First-principles data

Task: estimate the r²SCAN shifted to the HSE06 gap result for GdNb2O6 (gadolinium niobium oxide) [#2].
Answer: index of refraction at 589 nm 1.67, double refraction at long wavelengths 0.923, birefringence Δn at 589 nm 0.710 and energy at which direct absorption first reaches 1 per micrometre 1.31 eV

Task: estimate the r²SCAN result for the La-Au-Sn compound La2AuSn8 [#123].
Answer: electric field gradient Vzz at Au 3.20 ×10²¹ V/m² and EFG asymmetry (Au) 0.00

Q: What does r²SCAN+U give for FeO8RbS2 [#147] (for T = 300 K)?
A: The lattice contribution to the thermal conductivity is 1.9 W/(m·K), the isotopically pure lattice thermal conductivity is 1.9 W/(m·K), the lattice thermal conductivity at a crystallite size of 100 nm is 1.6 W/(m·K) and the anharmonic phonon linewidth as a percentage of phonon frequency (weighted by heat capacity) is 3.2.

Q: What does r²SCAN give for the Fe-Co-Pt compound FeCo6Pt [#12]?
A: The EFG asymmetry (Fe) is 0.69, the electric field gradient Vzz at Pt is 5.16 ×10²¹ V/m² and the EFG asymmetry (Pt) is 0.54.

Task: estimate the r²SCAN result for the Ti-Au compound TiAu [#123].
Answer: magnitude of e²qQ/h at the Au site 260 MHz and highest NQR transition frequency for Au 130 MHz

Q: What does r²SCAN + spin-orbit coupling give for the Ti-Mn-Ga compound TiMnGa2 [#123]?
A: The magnetic anisotropy constant K is -0.13 MJ/m³ and the magnetocrystalline anisotropy (MCA) is -0.050 meV per magnetic atom.

Task: estimate the r²SCAN result for the 197Au nuclear gamma resonance (NGR) spectrum of SrCaAu2Ge2 (strontium calcium gold germanide) [#164].
Answer: Au quadrupole splitting 3.54 mm/s, electric field gradient Vzz at Au 33.4 ×10²¹ V/m² and EFG asymmetry (Au) 0.00

Task: estimate the HSE06 result for Ba3CaPt2O9 [P-3m1].
Answer: largest sphere-integrated Pt moment magnitude 0.42 μ_B and largest sphere-integrated O moment magnitude 0.16 μ_B

Q: What does r²SCAN+rVV10 give for the 197Au Mössbauer spectrum of Rb6Au2H3Br [C2/m]?
A: The Au quadrupole splitting is 2.35 mm/s, the electric field gradient Vzz at Au is 22.0 ×10²¹ V/m² and the EFG asymmetry (Au) is 0.22.

Task: estimate the HSE06 + spin-orbit coupling result for holes in CuHg2BSe4 [I-4].
Answer: (S²σ/τ)_max at T = 300 K subject to abs(S) ≥ 100 μV/K 6.8 ×10¹⁰ W/(m K² s)

Q: What does r²SCAN+rVV10 give for Ca2GaSbSe5 [#36]?
A: The u_rms(Ca) along a at 298 K is 0.103 Å, the root-mean-square displacement of calcium atoms along b at 298 K is 0.141 Å, the rms thermal displacement of Ca atoms parallel to c at 298 K is 0.132 Å, the u_rms(Ga) along a at 298 K is 0.094 Å, the root-mean-square displacement of gallium atoms along b at 298 K is 0.108 Å and the rms thermal displacement of Ga atoms parallel to c at 298 K is 0.101 Å.

Q: What does r²SCAN give for Ca8Ga2Si (calcium gallium silicide) [#12]?
A: The electric field gradient Vzz at Si is 1.57 ×10²¹ V/m² and the EFG asymmetry (Si) is 0.61.